N$_{2}$O* → N$_{2}$* + O* on Ru(0001) with 3.1 nm⁻² of preadsorbed N,N'-dimethylacetamidinate, 1.59 nm² cell, Me-amd: N,N'-dimethylacetamidinate | r²SCAN+rVV10//rev-vdW-DF2 (remark: not checked against measurements) | reaction energy at infinite separation of the adsorbed species -2.98 eV
isolated Ir atom dissolved in bond-switching-generated amorphous SiO$_{2}$ of standard density, charge q = +1, E$_{F}$ − E$_{VBM}$ = E$_{g}$/2, mean of the per-cell minimum-energy sites | r²SCAN (remark: not checked against measurements; the glass is a bond-switching model) | solution energy referenced to bulk Ir 5.56 eV | dissolution energy with respect to a free Ir atom -1.54 eV